DFT results

At the DFT (LDA) level, AgCu₂Ga [P4/mmm] (same cell size and shape as RhCu₂Ga) shows a density of states within about 0.2 eV of the Fermi level of 0.264 states/eV per atom and a mean Fermi velocity of 11.28 10⁵ m/s. According to DFT-r2SCAN, CaMg₆Sc [P6̄m2] has a density of states within about 0.2 eV of the Fermi level of 0.742 states/eV per atom. According to optB88-vdW, Ba2SrCaSb2 [P-4m2] (remark: doubtful: the average over energy may be far from the value at the Fermi level itself, and can even change the other way) has a density of states within about 0.2 eV of the Fermi level of 1.669 states/eV per atom. At the MS0 level, D019 YMg3 [P63/mmc] shows a density of states within about 0.2 eV of the Fermi level of 0.753 states/eV per atom.